First-principles data

compound & system & method & remark & pseudocubic short-axis length [Å] & median of the three pseudocubic lattice parameters [Å] & longest pseudocubic lattice parameter [Å] \\
\hline
antipolar orthorhombic (Pbca) ZrO$_2$ doped with 6.25 cat.% Lu, charge-compensated by oxygen vacancies on 1.56% of the O sites & cell and ions relaxed to zero stress, single Zr$_{30}$Lu$_2$O$_{63}$ SQS cell & r2SCAN+rVV10 & not checked against measurements & 5.043 & 5.107 & 5.266 \\